## Mg4SeTe3 (I-42m), +1.6% biaxial strain in the (001) plane
PBEsol results
energy difference ΔE with respect to the unstrained lattice: 1.632 meV/atom
mean biaxial stress (tension positive): 0.516 GPa

## MgAgCl3 (P-31m), -1.2% biaxial strain in the (11-20) plane
PET-MAD-S 1.6 (machine-learned potential) results
energy difference ΔE with respect to the unstrained lattice: 0.811 meV/atom
mean biaxial stress (tension positive): -0.466 GPa

## Nb (niobium metal), uniaxial [001] strain of +0.75%
PET-MAD-S 1.6 (machine-learned potential) results
energy difference ΔE with respect to the unstrained lattice: 0.159 meV/atom
uniaxial stress (tension positive): 0.464 GPa

## HgTe (mercuric telluride) (No. 154), (11-20) plane strained biaxially by -2%
AM05 results
energy difference ΔE with respect to the unstrained lattice: 5.926 meV/atom
mean biaxial stress (tension positive): -1.727 GPa

## half-Heusler CoZrAs, under biaxial strain of +2.4% in the (001) plane, other dimensions fixed
r2SCAN results
energy difference ΔE with respect to the unstrained lattice: 21.19 meV/atom
mean biaxial stress (tension positive): 8.337 GPa

## ScIn3AlN5 (R3m), +1% uniaxial strain along [1-100]
r²SCAN+D3(BJ) results
energy difference ΔE with respect to the unstrained lattice: 0.716 meV/atom
uniaxial stress (tension positive): 1.630 GPa

## Ti3Sn (Pm-3m), +1% uniaxial strain along [111], other dimensions held
PET-MAD-S 1.6 (machine-learned potential) results
energy difference ΔE with respect to the unstrained lattice: 0.977 meV/atom
uniaxial stress (tension positive): 1.800 GPa

## beta-HgS (F-43m), +3% biaxial strain in the (001) plane
Stillinger-Weber (force field) results
energy difference ΔE with respect to the unstrained lattice: 10.77 meV/atom
mean biaxial stress (tension positive): 2.242 GPa

## zinc-blende GaN (F-43m), -3% uniaxial strain along [111]
Tersoff (force field) results
energy difference ΔE with respect to the unstrained lattice: 10.33 meV/atom
uniaxial stress (tension positive): -9.609 GPa

## GeSiO<sub>4</sub> (No. 65), (001) plane strained biaxially by -2%
rigid-ion Morse (force field) results
energy difference ΔE with respect to the unstrained lattice: 11.38 meV/atom
mean biaxial stress (tension positive): -10.72 GPa

## Sn6STe5 (P-3m1), -3% biaxial strain in the (10-10) plane
PET-OMat-S (machine-learned potential) results
energy difference ΔE with respect to the unstrained lattice: 9.269 meV/atom
mean biaxial stress (tension positive): -1.621 GPa

## GaInBP<sub>3</sub> (No. 156), uniaxial [0001] strain of -2%
PBEsol results
energy difference ΔE with respect to the unstrained lattice: 4.659 meV/atom
uniaxial stress (tension positive): -3.919 GPa